- AuSbO<sub>2</sub> (P2<sub>1</sub>/m): LDA formation energy -0.94 eV per atom